First-principles data

amorphous In-Ga-Zn oxide (In:Ga:Zn = 3:1:2), O atom (bonded to 2 In, 1 Ga and 1 Zn; to 2 In and 1 Ga without the defect; 3.93 Å from the defect) at interstitial H (charge +1; as a hydroxyl; nearest metals Zn at 2.3 Å, Zn at 2.5 Å, Zn at 2.5 Å, In at 2.6 Å and In at 2.7 Å); r²SCAN (remark: not checked against measurements; a learned potential made the glass; without the cell's charged background, about 0.2 eV higher per unit of positive charge; with the core hole its sign may differ); O 1s binding energy shift in the initial-state approximation, relative to the O mean in the pristine film 0.08 eV; defect-induced initial-state shift in the O 1s binding energy of the same atom 0.19 eV
dehydrated a-SiO2 (strained, exposed Si sites, 1.4 free OH nm⁻²), Cl atom (in Cl5Si2; bonded to Si; one of 5 alike) of reacted Si2Cl6 (split into Cl5Si2 (on O) and Cl (on Si)), surface coverage 0.69 nm⁻²; r2SCAN ΔSCF on r2SCAN+rVV10 geometries (remark: its lab check passed, but had no case like this; one small patch, and a learned potential made the glass; the surface is metastable, as it has a lower form; other products may be lower); BE(Cl 2p3/2) relative to E_vac of the surface prior to adsorption (single-line experimental calibration) 205.88 eV
OH-terminated Cu2O(100) (5.6 bridging groups per nm², a model for native Cu oxide) relative to OH-terminated amorphous SiO2 (4.1 groups per nm²), initial uptake of tricarbonyl(trimethylenemethane)ruthenium after the inhibitor acetylacetone (enol) (100 Pa; a full layer wherever it stays), precursor pressure of 10 Pa; transition-state theory on r2SCAN+rVV10 (no better than guessing on published processes) (remark: this method missed its lab check on sticking probabilities; first steps on ideal surfaces, not a film's selectivity; one patch of a glass that a learned potential made; the limits are for a further step that takes 1 s or no time; the reference surface relaxed to a lower form; the slab has a lower form; this approach missed its lab check on selectivity; uptake on oxidised Cu is rough); lower limit of log10(uptake rate on oxidized Cu / uptake rate on SiO2) at 250 °C -15.8; lower limit of log10(uptake rate on oxidized Cu / uptake rate on SiO2) at 350 °C -13.2; upper limit of the base-10 logarithm of the uptake rate on oxidised copper relative to SiO2 at 250 °C -14.3; upper limit of the base-10 logarithm of the uptake rate on oxidised copper relative to SiO2 at 350 °C -9.9
CH3COOH + Si(OH)(OSiH3)3 → Si(OSiH3)3(OC(O)(CH3)) + H2O in water, purely implicit solvation in pure water, undissociated molecules at 1 M; PBE0-D3(BJ)/SMD//B3LYP-D4 (remark: checked against only a few measurements); reaction free energy at 25 °C 24.4 kJ mol⁻¹
aqueous half-reaction [MoOCl2(OH)(H2O)2] + e⁻ ⇌ [MoCl2(OH)3(H2O)]⁻; ωB97M-V/C-PCM//B3LYP-D4 with no outer waters and a literature proton hydration energy (remark: the same calculation in ωB97M-V/SMD missed its lab check); standard half-cell reduction potential versus SHE 0.11 V
cubic Ir (No. 225), freestanding (100) thin film (t = 2.31 nm), [011] transport, 12 ML slab, 300 K; RPBE on rescaled r2SCAN geometries (remark: not checked against measurements); Sharvin conductance per width G_Sh/W at a Fermi-level offset of -0.2 eV 46.8 G₀/nm; Sharvin conductance per width G_Sh/W at a Fermi-level offset of -0.1 eV 46.2 G₀/nm; Sharvin conductance per width G_Sh/W at a Fermi-level offset of +0.1 eV 50.0 G₀/nm; Sharvin conductance per width G_Sh/W at a Fermi-level offset of +0.2 eV 50.0 G₀/nm
HfCp2Cl2 adsorbed on bare W(110), molecularly adsorbed at 0.88 per nm²; rev-vdW-DF2 (remark: the same calculation in r2SCAN+rVV10 missed its lab check; at best metastable, as a reacted form is lower in r2SCAN+rVV10); adsorption energy, negative when adsorption is favourable -1.90 eV
cubic RuAl (No. 221), freestanding (111) thin film (t = 0.78 nm), 9 atomic layers, Al-terminated on both sides, ordered O adlayer of 6.5 atoms/nm² on the top surface, T = 300 K, transport along [1-21]; PBEsol on rescaled r2SCAN geometries (remark: not checked against measurements); Sharvin conductance per width G_Sh/W at a Fermi-level offset of -0.2 eV 5.99 G₀/nm; Sharvin conductance per width G_Sh/W at a Fermi-level offset of -0.1 eV 5.20 G₀/nm; Sharvin conductance per width G_Sh/W at a Fermi-level offset of +0.1 eV 5.36 G₀/nm; Sharvin conductance per width G_Sh/W at a Fermi-level offset of +0.2 eV 5.97 G₀/nm